Computed values

triclinic SnZnCu2TeSe3 in P1, triclinic, (100) surface by r²SCAN+rVV10 -> surface energy γ 0.52 J m-2
orthorhombic RuFeEr in Imma, orthorhombic, (211) surface by r²SCAN+rVV10 -> surface energy γ 2.20 J m-2
cubic PtTi6Sb in Pm-3, cubic, (100) surface by r2SCAN meta-GGA -> surface energy γ 1.90 J m-2
cubic Zn2Zr4N in Fd-3m, cubic, (331) surface by r²SCAN+rVV10 -> surface energy γ 2.26 J m-2